Computed values

PBEsol ΔSCF on r2SCAN+rVV10 geometries gives a surface Co atom (bonded to 9 Co, and to Si of the adsorbate; 0.1 Å below the adsorbate-free surface's top heavy atom) beside reacted SiCl4 (split into Cl2Si (on Co) and 2 × Cl (on Co)) on bare Co(0001) slab (coverage 1.19 per nm²) (remark: its lab check passed, but had no case like this; other products may be lower; about the mean of a spin-split line) a cobalt 2p3/2 core-electron binding energy shift (ΔCEBE) from the same level in the substrate of 0.00 eV.